DFT results

Compound	Symmetry	Theory	Remark	Result
AcSiS3	P21/c	r2SCAN+rVV10	-	average electron effective mass 2.00 mₑ
Ba3CuTa2O9	C2/m, No. 12	r2SCAN+U	-	Cu spin moment magnitude (with SOC) 0.75 μB
NiMn2Ti3(PO4)6	R3, No. 146	r2SCAN+U	-	net magnetization 0.33 μB/atom
TiTeSe4	P2/m, No. 10	r2SCAN+rVV10	-	elastic modulus c46 -6.3 GPa
Ti3WGa2	P4/mmm, No. 123	r2SCAN meta-GGA	-	shear modulus 62.2 GPa; Young's modulus (Y) 163 GPa; Poisson's coefficient ν 0.31; ρ 8.19 g/cc; bulk modulus 147 GPa; universal anisotropic index 1.0
Mg2Pd3Au3	Pmmm	r2SCAN meta-GGA	-	R(450 nm) 58 %; R(550 nm) 62 %; R(633 nm) 65 %; R(650 nm) 66 %
Sc2Pd3Cu3	Pmmm, No. 47	r2SCAN meta-GGA	-	minimum Pd–Cu interatomic distance 2.70 Å; first-neighbor distance r(Cu–Cu) 2.71 Å; minimum Sc–Pd interatomic distance 2.72 Å
AgIn(SeO4)2	C2/m	r2SCAN meta-GGA	-	mh* (∥ b) 3.8 mₑ; effective mass of holes at an angle of 2° to [101] 4.7 mₑ; effective mass of holes at an angle of 9° to [10−1] 38 mₑ
ordered LaPd2As1.5P0.5	P-4m2, No. 115	r2SCAN meta-GGA	metallic, and in good metals electrons carry most of the heat	K/μ 2.88; longitudinal wave velocity 4.61 km/s; shear sound velocity 2.25 km/s; Debye velocity 2.52 km/s; θD 280 K; minimum lattice contribution to the thermal conductivity 0.70 W m⁻¹ K⁻¹
ordered Hf0.25Zr0.75Mo2	R3m, No. 160	r2SCAN meta-GGA	-	shear modulus 63.5 GPa; Young's modulus (Y) 172 GPa; Poisson's coefficient ν 0.36; ρ 9.28 g/cc; bulk modulus 199 GPa; universal anisotropic index 0.06
Mn3Co4As	I4/mmm	r2SCAN meta-GGA	-	free-carrier plasma energy without interband screening 3.09 eV; lowest volume plasmon energy Ep 17.20 eV; solar absorptance of an opaque sample 48 %; visible light transmittance of a 10 nm film 20 %; spectral extent of optical hyperbolicity 0.00 eV; mean imaginary part of the interband dielectric function from 800 to 2500 nm 26
CaTi2Ir2	I4/mmm, No. 139	r2SCAN meta-GGA	metallic, and in good metals electrons carry most of the heat	electronic thermal conductivity LσT at 300 K (Wiedemann–Franz) 20 W m⁻¹ K⁻¹; K/μ 4.05; longitudinal wave velocity 4.52 km/s; shear sound velocity 1.95 km/s; Debye velocity 2.20 km/s; θD 244 K; minimum lattice contribution to the thermal conductivity 0.65 W m⁻¹ K⁻¹
Mg5Rh6Al	Immm, No. 71	r2SCAN meta-GGA	-	ΔHf -0.61 eV/atom
C9H8N3O5SV	P21/m, No. 11	r2SCAN+rVV10 shifted to the HSE06 gap	-	589 nm index of refraction with vibration direction nearly normal to (001) 3.49; refractive index n along [010] at λ = 589 nm 1.76; index of refraction at 9° to the a-axis for a wavelength of 589 nm 2.11
CaBiTi(PO4)3	R3c, No. 161	r2SCAN meta-GGA	-	abs(CQ) for Bi 52.5 MHz; frequency of the uppermost Bi NQR line 8.75 MHz; Vzz at the Ti nucleus -0.42 ×10²¹ V/m²; Ti-site field-gradient asymmetry parameter 0.00; abs(CQ) for Ti 2.50 MHz; frequency of the uppermost Ti NQR line 0.536 MHz
Ba3CeMgS6	R-3c, No. 167	r2SCAN+rVV10	-	abs(CQ) for S 0.219 MHz; frequency of the uppermost S NQR line 0.119 MHz